Zr2HfB6 [P6/mmm, no. 191] by MS2 -> mean atomic volume 10 A^3/atom